First-principles data

We ran r²SCAN on Nb2Si3Zr3 (P6_3/mcm, No. 193) and found that its phonon-limited resistivity at 300 K along the most conductive direction (r2SCAN, with any spin-orbit correction) is 35.86 μΩ cm.